HfSn₂S₄ (space group Pnma), carriers: electrons
functional: HSE06 hybrid DFT
minimum vertical separation between the two lowest conduction bands near the CBM (HSE06, up to 5 eV): 0.00 eV
limited electron density-of-states effective mass (HSE06): 1.37 m0

GaAlSi2As2 (space group P63mc)
functional: HSE06 hybrid DFT
minimum vertical separation between the two lowest conduction bands near the CBM (HSE06, up to 5 eV): 0.00 eV
limited electron density-of-states effective mass (HSE06): 2.15 m0